Computed values

1. rhombohedral H1 Na1 Se1 [R3m, #160]: DFT-HSE06 calculated electronic band gap 3.62 eV
2. monoclinic Na1 Nb1 S1 Te1 [P2₁/m, #11]: DFT-HSE06 calculated electronic band gap 0.00 eV
3. orthorhombic Ti₂O₃(OH)₂·2H₂O [Fmm2, #42]: DFT-HSE06 calculated electronic band gap 4.58 eV
4. cubic KF₇ (potassium fluoride) [I4̄3m, #217]: DFT-HSE06 calculated electronic band gap 4.29 eV
5. Ti4Re3Al [Im-3m]: DFT-r2SCAN calculated electronic band gap 0.00 eV
6. monoclinic Br1 Cl3 Pb1 [P2₁/m, #11]: DD-RSH-CAM with spin-orbit coupling calculated electronic band gap 3.85 eV
7. orthorhombic Al2 In2 O10 Si3 [Fdd2, #43]: DFT-HSE06 calculated electronic band gap 4.46 eV
8. tetragonal I1 Te2 Tl5 [I4/mcm, #140]: r²SCAN+rVV10 calculated electronic band gap 0.64 eV
9. BeICl [I212121]: rev-vdW-DF2 calculated electronic band gap 4.17 eV
10. orthorhombic Ba₂HgO₃ (barium mercury oxide) [Immm, #71]: DFT-HSE06 calculated electronic band gap 1.07 eV
11. MgRh2O4 [P2/m]: GW (G0W0 from r²SCAN) calculated electronic band gap 2.02 eV
12. monoclinic SrBeF₄ (strontium beryllium fluoride) [P2₁/c, #14]: DD-r²SCANH with spin-orbit coupling calculated electronic band gap 13.72 eV